gaseous Ru(dmpd) (name: (2,4-dimethylpentadienyl)ruthenium) was studied in binary-encounter-Bethe (BEB) theory on G0W0 levels//ωB97X-D3(BJ) (remark: not checked against measurements), where its rate coefficient for ionization by electron impact (Maxwell–Boltzmann distribution, k_BT_e = 2 eV) equals 2.8e-15 m³/s, its rate coefficient for ionization by electron impact (Maxwell–Boltzmann distribution, k_BT_e = 3 eV) equals 1.3e-14 m³/s, its rate coefficient for ionization by electron impact (Maxwell–Boltzmann distribution, k_BT_e = 5 eV) equals 5.9e-14 m³/s and its rate coefficient for ionization by electron impact (Maxwell–Boltzmann distribution, k_BT_e = 10 eV) equals 2.4e-13 m³/s.
Within binary-encounter-Bethe (BEB) theory on Hartree-Fock orbitals with an ωB97M-V threshold, gaseous Ni(CO)2(thf) (name: dicarbonyl(tetrahydrofuran)nickel) (remark: not checked against measurements; its ionization threshold is unsure) is found to have a rate coefficient for ionization by electron impact (Maxwell–Boltzmann distribution, k_BT_e = 2 eV) of 5.6e-16 m³/s, a rate coefficient for ionization by electron impact (Maxwell–Boltzmann distribution, k_BT_e = 3 eV) of 3.3e-15 m³/s and a rate coefficient for ionization by electron impact (Maxwell–Boltzmann distribution, k_BT_e = 5 eV) of 2e-14 m³/s.
Within binary-encounter-Bethe (BEB) theory on G0W0 levels//ωB97X-D3(BJ), gaseous PH(NEtMe)2 (name: bis(ethylmethylamino)phosphine) (remark: not checked against measurements) is found to have a rate coefficient for ionization by electron impact (Maxwell–Boltzmann distribution, k_BT_e = 2 eV) of 9.1e-16 m³/s, a rate coefficient for ionization by electron impact (Maxwell–Boltzmann distribution, k_BT_e = 3 eV) of 6.3e-15 m³/s, a rate coefficient for ionization by electron impact (Maxwell–Boltzmann distribution, k_BT_e = 5 eV) of 3.8e-14 m³/s and a rate coefficient for ionization by electron impact (Maxwell–Boltzmann distribution, k_BT_e = 10 eV) of 1.9e-13 m³/s.
Within binary-encounter-Bethe (BEB) theory on G0W0 levels//ωB97X-D3(BJ), gaseous FeF2 (name: iron difluoride) (remark: not checked against measurements) is found to have a rate coefficient for ionization by electron impact (Maxwell–Boltzmann distribution, k_BT_e = 2 eV) of 4.1e-17 m³/s, a rate coefficient for ionization by electron impact (Maxwell–Boltzmann distribution, k_BT_e = 3 eV) of 5e-16 m³/s, a rate coefficient for ionization by electron impact (Maxwell–Boltzmann distribution, k_BT_e = 5 eV) of 4.5e-15 m³/s and a rate coefficient for ionization by electron impact (Maxwell–Boltzmann distribution, k_BT_e = 10 eV) of 2.9e-14 m³/s.
Within binary-encounter-Bethe (BEB) theory on G0W0 levels//ωB97X-D3(BJ), gaseous Zn(NiPr2) (name: (diisopropylamido)zinc) (remark: not checked against measurements) is found to have a rate coefficient for ionization by electron impact (Maxwell–Boltzmann distribution, k_BT_e = 2 eV) of 1.1e-15 m³/s, a rate coefficient for ionization by electron impact (Maxwell–Boltzmann distribution, k_BT_e = 3 eV) of 6.4e-15 m³/s, a rate coefficient for ionization by electron impact (Maxwell–Boltzmann distribution, k_BT_e = 5 eV) of 3.5e-14 m³/s and a rate coefficient for ionization by electron impact (Maxwell–Boltzmann distribution, k_BT_e = 10 eV) of 1.7e-13 m³/s.
Within binary-encounter-Bethe (BEB) theory on G0W0 levels//ωB97X-D3(BJ), gaseous MoCp2H2 (name: bis(cyclopentadienyl)dihydridomolybdenum) (remark: not checked against measurements) is found to have a rate coefficient for ionization by electron impact (Maxwell–Boltzmann distribution, k_BT_e = 2 eV) of 2.4e-15 m³/s, a rate coefficient for ionization by electron impact (Maxwell–Boltzmann distribution, k_BT_e = 3 eV) of 1.3e-14 m³/s, a rate coefficient for ionization by electron impact (Maxwell–Boltzmann distribution, k_BT_e = 5 eV) of 6.2e-14 m³/s and a rate coefficient for ionization by electron impact (Maxwell–Boltzmann distribution, k_BT_e = 10 eV) of 2.6e-13 m³/s.
gaseous Be(OH) (name: hydroxoberyllium) was studied in binary-encounter-Bethe (BEB) theory on G0W0 levels//ωB97X-D3(BJ) (remark: not checked against measurements), where its rate coefficient for ionization by electron impact (Maxwell–Boltzmann distribution, k_BT_e = 2 eV) equals 2.8e-16 m³/s, its rate coefficient for ionization by electron impact (Maxwell–Boltzmann distribution, k_BT_e = 3 eV) equals 1.6e-15 m³/s, its rate coefficient for ionization by electron impact (Maxwell–Boltzmann distribution, k_BT_e = 5 eV) equals 8.1e-15 m³/s and its rate coefficient for ionization by electron impact (Maxwell–Boltzmann distribution, k_BT_e = 10 eV) equals 3.4e-14 m³/s.
gaseous YH(tBu)2 (name: bis(tert-butyl)hydridoyttrium) was studied in binary-encounter-Bethe (BEB) theory on Hartree-Fock orbitals with an ωB97M-V threshold (remark: not checked against measurements), where its rate coefficient for ionization by electron impact (Maxwell–Boltzmann distribution, k_BT_e = 2 eV) equals 1.4e-15 m³/s, its rate coefficient for ionization by electron impact (Maxwell–Boltzmann distribution, k_BT_e = 3 eV) equals 8.3e-15 m³/s, its rate coefficient for ionization by electron impact (Maxwell–Boltzmann distribution, k_BT_e = 5 eV) equals 4.4e-14 m³/s and its rate coefficient for ionization by electron impact (Maxwell–Boltzmann distribution, k_BT_e = 10 eV) equals 2e-13 m³/s.
gaseous ZrCl2(NH2)2 (name: diamidodichlorozirconium) was studied in binary-encounter-Bethe (BEB) theory on G0W0 levels//ωB97X-D3(BJ) (remark: not checked against measurements), where its rate coefficient for ionization by electron impact (Maxwell–Boltzmann distribution, k_BT_e = 2 eV) equals 4.1e-16 m³/s, its rate coefficient for ionization by electron impact (Maxwell–Boltzmann distribution, k_BT_e = 3 eV) equals 3.6e-15 m³/s, its rate coefficient for ionization by electron impact (Maxwell–Boltzmann distribution, k_BT_e = 5 eV) equals 2.4e-14 m³/s and its rate coefficient for ionization by electron impact (Maxwell–Boltzmann distribution, k_BT_e = 10 eV) equals 1.2e-13 m³/s.
gaseous Sb(NH2)2 (name: diamidoantimony) was studied in binary-encounter-Bethe (BEB) theory on G0W0 levels//ωB97X-D3(BJ) (remark: not checked against measurements), where its rate coefficient for ionization by electron impact (Maxwell–Boltzmann distribution, k_BT_e = 2 eV) equals 9e-16 m³/s, its rate coefficient for ionization by electron impact (Maxwell–Boltzmann distribution, k_BT_e = 3 eV) equals 4.8e-15 m³/s, its rate coefficient for ionization by electron impact (Maxwell–Boltzmann distribution, k_BT_e = 5 eV) equals 2.3e-14 m³/s and its rate coefficient for ionization by electron impact (Maxwell–Boltzmann distribution, k_BT_e = 10 eV) equals 9.3e-14 m³/s.
Within binary-encounter-Bethe (BEB) theory on G0W0 levels//ωB97X-D3(BJ), gaseous SiMe2(nBu) (name: butyldimethylsilicon) (remark: not checked against measurements) is found to have a rate coefficient for ionization by electron impact (Maxwell–Boltzmann distribution, k_BT_e = 2 eV) of 8.1e-16 m³/s, a rate coefficient for ionization by electron impact (Maxwell–Boltzmann distribution, k_BT_e = 3 eV) of 5.4e-15 m³/s, a rate coefficient for ionization by electron impact (Maxwell–Boltzmann distribution, k_BT_e = 5 eV) of 3.3e-14 m³/s and a rate coefficient for ionization by electron impact (Maxwell–Boltzmann distribution, k_BT_e = 10 eV) of 1.6e-13 m³/s.
gaseous [GaI3]2 (name: gallium triiodide dimer) was studied in binary-encounter-Bethe (BEB) theory on G0W0 levels//ωB97X-D3(BJ) (remark: not checked against measurements), where its rate coefficient for ionization by electron impact (Maxwell–Boltzmann distribution, k_BT_e = 2 eV) equals 2e-15 m³/s, its rate coefficient for ionization by electron impact (Maxwell–Boltzmann distribution, k_BT_e = 3 eV) equals 1.4e-14 m³/s, its rate coefficient for ionization by electron impact (Maxwell–Boltzmann distribution, k_BT_e = 5 eV) equals 8e-14 m³/s and its rate coefficient for ionization by electron impact (Maxwell–Boltzmann distribution, k_BT_e = 10 eV) equals 3.4e-13 m³/s.
Within binary-encounter-Bethe (BEB) theory on G0W0 levels//ωB97X-D3(BJ), gaseous SbI (name: antimony monoiodide) (remark: not checked against measurements) is found to have a rate coefficient for ionization by electron impact (Maxwell–Boltzmann distribution, k_BT_e = 2 eV) of 9.6e-16 m³/s, a rate coefficient for ionization by electron impact (Maxwell–Boltzmann distribution, k_BT_e = 3 eV) of 5.8e-15 m³/s, a rate coefficient for ionization by electron impact (Maxwell–Boltzmann distribution, k_BT_e = 5 eV) of 2.9e-14 m³/s and a rate coefficient for ionization by electron impact (Maxwell–Boltzmann distribution, k_BT_e = 10 eV) of 1.1e-13 m³/s.
gaseous WOCl4(thf) (name: tetrachlorooxo(tetrahydrofuran)tungsten) was studied in binary-encounter-Bethe (BEB) theory on G0W0 levels//ωB97X-D3(BJ) (remark: not checked against measurements), where its rate coefficient for ionization by electron impact (Maxwell–Boltzmann distribution, k_BT_e = 2 eV) equals 5.6e-16 m³/s, its rate coefficient for ionization by electron impact (Maxwell–Boltzmann distribution, k_BT_e = 3 eV) equals 5.4e-15 m³/s, its rate coefficient for ionization by electron impact (Maxwell–Boltzmann distribution, k_BT_e = 5 eV) equals 3.9e-14 m³/s and its rate coefficient for ionization by electron impact (Maxwell–Boltzmann distribution, k_BT_e = 10 eV) equals 2.2e-13 m³/s.
Within binary-encounter-Bethe (BEB) theory on G0W0 levels//ωB97X-D3(BJ), gaseous NbH3 (name: niobium trihydride) (remark: not checked against measurements; a structure keeps a stray imaginary mode) is found to have a rate coefficient for ionization by electron impact (Maxwell–Boltzmann distribution, k_BT_e = 2 eV) of 5.3e-16 m³/s, a rate coefficient for ionization by electron impact (Maxwell–Boltzmann distribution, k_BT_e = 3 eV) of 3.5e-15 m³/s, a rate coefficient for ionization by electron impact (Maxwell–Boltzmann distribution, k_BT_e = 5 eV) of 1.8e-14 m³/s and a rate coefficient for ionization by electron impact (Maxwell–Boltzmann distribution, k_BT_e = 10 eV) of 7.4e-14 m³/s.
gaseous MoCl2(CO)2 (name: dicarbonyldichloromolybdenum) was studied in binary-encounter-Bethe (BEB) theory on G0W0 levels//ωB97X-D3(BJ) (remark: not checked against measurements), where its rate coefficient for ionization by electron impact (Maxwell–Boltzmann distribution, k_BT_e = 2 eV) equals 5.1e-16 m³/s, its rate coefficient for ionization by electron impact (Maxwell–Boltzmann distribution, k_BT_e = 3 eV) equals 3.9e-15 m³/s, its rate coefficient for ionization by electron impact (Maxwell–Boltzmann distribution, k_BT_e = 5 eV) equals 2.5e-14 m³/s and its rate coefficient for ionization by electron impact (Maxwell–Boltzmann distribution, k_BT_e = 10 eV) equals 1.2e-13 m³/s.
gaseous Pt(OH)(hfac) (name: (hexafluoroacetylacetonato)(hydroxo)platinum) was studied in binary-encounter-Bethe (BEB) theory on Hartree-Fock orbitals with an ωB97M-V threshold (remark: not checked against measurements), where its rate coefficient for ionization by electron impact (Maxwell–Boltzmann distribution, k_BT_e = 2 eV) equals 2.5e-16 m³/s, its rate coefficient for ionization by electron impact (Maxwell–Boltzmann distribution, k_BT_e = 3 eV) equals 2.2e-15 m³/s, its rate coefficient for ionization by electron impact (Maxwell–Boltzmann distribution, k_BT_e = 5 eV) equals 1.6e-14 m³/s and its rate coefficient for ionization by electron impact (Maxwell–Boltzmann distribution, k_BT_e = 10 eV) equals 1e-13 m³/s.
gaseous Mo(C2H4) (name: (ethylene)molybdenum) was studied in binary-encounter-Bethe (BEB) theory on G0W0 levels//ωB97X-D3(BJ) (remark: not checked against measurements), where its rate coefficient for ionization by electron impact (Maxwell–Boltzmann distribution, k_BT_e = 2 eV) equals 1.8e-15 m³/s, its rate coefficient for ionization by electron impact (Maxwell–Boltzmann distribution, k_BT_e = 3 eV) equals 8.9e-15 m³/s, its rate coefficient for ionization by electron impact (Maxwell–Boltzmann distribution, k_BT_e = 5 eV) equals 3.8e-14 m³/s and its rate coefficient for ionization by electron impact (Maxwell–Boltzmann distribution, k_BT_e = 10 eV) equals 1.4e-13 m³/s.
Within binary-encounter-Bethe (BEB) theory on G0W0 levels//ωB97X-D3(BJ), gaseous ZnEt2(PMe3) (name: diethyl(trimethylphosphine)zinc) (remark: not checked against measurements) is found to have a rate coefficient for ionization by electron impact (Maxwell–Boltzmann distribution, k_BT_e = 2 eV) of 1.1e-15 m³/s, a rate coefficient for ionization by electron impact (Maxwell–Boltzmann distribution, k_BT_e = 3 eV) of 7.1e-15 m³/s, a rate coefficient for ionization by electron impact (Maxwell–Boltzmann distribution, k_BT_e = 5 eV) of 4.2e-14 m³/s and a rate coefficient for ionization by electron impact (Maxwell–Boltzmann distribution, k_BT_e = 10 eV) of 2e-13 m³/s.
Within binary-encounter-Bethe (BEB) theory on G0W0 levels//ωB97X-D3(BJ), gaseous Sn(NMe2)4 (name: tetrakis(dimethylamido)tin (TDMASn)) (remark: not checked against measurements) is found to have a rate coefficient for ionization by electron impact (Maxwell–Boltzmann distribution, k_BT_e = 2 eV) of 1.5e-15 m³/s, a rate coefficient for ionization by electron impact (Maxwell–Boltzmann distribution, k_BT_e = 3 eV) of 1e-14 m³/s, a rate coefficient for ionization by electron impact (Maxwell–Boltzmann distribution, k_BT_e = 5 eV) of 5.7e-14 m³/s and a rate coefficient for ionization by electron impact (Maxwell–Boltzmann distribution, k_BT_e = 10 eV) of 2.8e-13 m³/s.
Within binary-encounter-Bethe (BEB) theory on G0W0 levels//ωB97X-D3(BJ), gaseous HfCl3(dmp) (name: trichloro(3-dimethylaminopropyl)hafnium) (remark: not checked against measurements) is found to have a rate coefficient for ionization by electron impact (Maxwell–Boltzmann distribution, k_BT_e = 2 eV) of 6.7e-16 m³/s, a rate coefficient for ionization by electron impact (Maxwell–Boltzmann distribution, k_BT_e = 3 eV) of 6e-15 m³/s, a rate coefficient for ionization by electron impact (Maxwell–Boltzmann distribution, k_BT_e = 5 eV) of 4.2e-14 m³/s and a rate coefficient for ionization by electron impact (Maxwell–Boltzmann distribution, k_BT_e = 10 eV) of 2.2e-13 m³/s.
Within binary-encounter-Bethe (BEB) theory on Hartree-Fock orbitals with an ωB97M-V threshold, gaseous GaF3 (name: gallium trifluoride) (remark: not checked against measurements; its ionization threshold is unsure) is found to have a rate coefficient for ionization by electron impact (Maxwell–Boltzmann distribution, k_BT_e = 2 eV) of 1.1e-17 m³/s, a rate coefficient for ionization by electron impact (Maxwell–Boltzmann distribution, k_BT_e = 3 eV) of 2e-16 m³/s and a rate coefficient for ionization by electron impact (Maxwell–Boltzmann distribution, k_BT_e = 5 eV) of 2.5e-15 m³/s.
gaseous BOBr (name: bromooxoboron) was studied in binary-encounter-Bethe (BEB) theory on G0W0 levels//ωB97X-D3(BJ) (remark: not checked against measurements), where its rate coefficient for ionization by electron impact (Maxwell–Boltzmann distribution, k_BT_e = 2 eV) equals 7.1e-17 m³/s, its rate coefficient for ionization by electron impact (Maxwell–Boltzmann distribution, k_BT_e = 3 eV) equals 8.3e-16 m³/s, its rate coefficient for ionization by electron impact (Maxwell–Boltzmann distribution, k_BT_e = 5 eV) equals 6.8e-15 m³/s and its rate coefficient for ionization by electron impact (Maxwell–Boltzmann distribution, k_BT_e = 10 eV) equals 4.1e-14 m³/s.
gaseous Mo(C6H6) (name: (benzene)molybdenum) was studied in binary-encounter-Bethe (BEB) theory on Hartree-Fock orbitals with an ωB97M-V threshold (remark: not checked against measurements), where its rate coefficient for ionization by electron impact (Maxwell–Boltzmann distribution, k_BT_e = 2 eV) equals 3.8e-15 m³/s.
Within binary-encounter-Bethe (BEB) theory on G0W0 levels//ωB97X-D3(BJ), gaseous GeMe2(NH2)2 (name: diaminodimethylgermane) (remark: not checked against measurements) is found to have a rate coefficient for ionization by electron impact (Maxwell–Boltzmann distribution, k_BT_e = 2 eV) of 4.1e-16 m³/s, a rate coefficient for ionization by electron impact (Maxwell–Boltzmann distribution, k_BT_e = 3 eV) of 3.3e-15 m³/s, a rate coefficient for ionization by electron impact (Maxwell–Boltzmann distribution, k_BT_e = 5 eV) of 2.1e-14 m³/s and a rate coefficient for ionization by electron impact (Maxwell–Boltzmann distribution, k_BT_e = 10 eV) of 1.1e-13 m³/s.
Within binary-encounter-Bethe (BEB) theory on G0W0 levels//ωB97X-D3(BJ), gaseous AlClBr (name: bromochloroaluminium) (remark: not checked against measurements) is found to have a rate coefficient for ionization by electron impact (Maxwell–Boltzmann distribution, k_BT_e = 2 eV) of 3.9e-16 m³/s, a rate coefficient for ionization by electron impact (Maxwell–Boltzmann distribution, k_BT_e = 3 eV) of 3.1e-15 m³/s, a rate coefficient for ionization by electron impact (Maxwell–Boltzmann distribution, k_BT_e = 5 eV) of 1.9e-14 m³/s and a rate coefficient for ionization by electron impact (Maxwell–Boltzmann distribution, k_BT_e = 10 eV) of 8.9e-14 m³/s.
gaseous Pt(CO)2(PMe3) (name: dicarbonyl(trimethylphosphine)platinum) was studied in binary-encounter-Bethe (BEB) theory on Hartree-Fock orbitals with an ωB97M-V threshold (remark: not checked against measurements), where its rate coefficient for ionization by electron impact (Maxwell–Boltzmann distribution, k_BT_e = 2 eV) equals 8e-16 m³/s, its rate coefficient for ionization by electron impact (Maxwell–Boltzmann distribution, k_BT_e = 3 eV) equals 5.2e-15 m³/s, its rate coefficient for ionization by electron impact (Maxwell–Boltzmann distribution, k_BT_e = 5 eV) equals 3e-14 m³/s and its rate coefficient for ionization by electron impact (Maxwell–Boltzmann distribution, k_BT_e = 10 eV) equals 1.5e-13 m³/s.
Within binary-encounter-Bethe (BEB) theory on Hartree-Fock orbitals with an ωB97M-V threshold, gaseous Ti(NH2)(NMe2)2 (name: amidobis(dimethylamido)titanium) (remark: not checked against measurements) is found to have a rate coefficient for ionization by electron impact (Maxwell–Boltzmann distribution, k_BT_e = 2 eV) of 9.7e-16 m³/s and a rate coefficient for ionization by electron impact (Maxwell–Boltzmann distribution, k_BT_e = 3 eV) of 5.7e-15 m³/s.
gaseous AlCl3(NH3) (name: amminetrichloroaluminium) was studied in binary-encounter-Bethe (BEB) theory on G0W0 levels//ωB97X-D3(BJ) (remark: not checked against measurements), where its rate coefficient for ionization by electron impact (Maxwell–Boltzmann distribution, k_BT_e = 2 eV) equals 3.1e-16 m³/s, its rate coefficient for ionization by electron impact (Maxwell–Boltzmann distribution, k_BT_e = 3 eV) equals 3.1e-15 m³/s, its rate coefficient for ionization by electron impact (Maxwell–Boltzmann distribution, k_BT_e = 5 eV) equals 2.2e-14 m³/s and its rate coefficient for ionization by electron impact (Maxwell–Boltzmann distribution, k_BT_e = 10 eV) equals 1.2e-13 m³/s.
gaseous POBr3 (name: tribromooxophosphorus) was studied in binary-encounter-Bethe (BEB) theory on G0W0 levels//ωB97X-D3(BJ) (remark: not checked against measurements), where its rate coefficient for ionization by electron impact (Maxwell–Boltzmann distribution, k_BT_e = 2 eV) equals 3.3e-16 m³/s, its rate coefficient for ionization by electron impact (Maxwell–Boltzmann distribution, k_BT_e = 3 eV) equals 3.1e-15 m³/s, its rate coefficient for ionization by electron impact (Maxwell–Boltzmann distribution, k_BT_e = 5 eV) equals 2.2e-14 m³/s and its rate coefficient for ionization by electron impact (Maxwell–Boltzmann distribution, k_BT_e = 10 eV) equals 1.2e-13 m³/s.
gaseous GaCl3(SMe2) (name: trichloro(dimethyl sulfide)gallium) was studied in binary-encounter-Bethe (BEB) theory on G0W0 levels//ωB97X-D3(BJ) (remark: not checked against measurements), where its rate coefficient for ionization by electron impact (Maxwell–Boltzmann distribution, k_BT_e = 2 eV) equals 4.4e-16 m³/s, its rate coefficient for ionization by electron impact (Maxwell–Boltzmann distribution, k_BT_e = 3 eV) equals 4.2e-15 m³/s, its rate coefficient for ionization by electron impact (Maxwell–Boltzmann distribution, k_BT_e = 5 eV) equals 3e-14 m³/s and its rate coefficient for ionization by electron impact (Maxwell–Boltzmann distribution, k_BT_e = 10 eV) equals 1.6e-13 m³/s.
Within binary-encounter-Bethe (BEB) theory on Hartree-Fock orbitals with an ωB97M-V threshold, gaseous SbCl3(py) (name: trichloro(pyridine)antimony) (remark: not checked against measurements) is found to have a rate coefficient for ionization by electron impact (Maxwell–Boltzmann distribution, k_BT_e = 2 eV) of 6e-16 m³/s, a rate coefficient for ionization by electron impact (Maxwell–Boltzmann distribution, k_BT_e = 3 eV) of 5e-15 m³/s, a rate coefficient for ionization by electron impact (Maxwell–Boltzmann distribution, k_BT_e = 5 eV) of 3.3e-14 m³/s and a rate coefficient for ionization by electron impact (Maxwell–Boltzmann distribution, k_BT_e = 10 eV) of 1.7e-13 m³/s.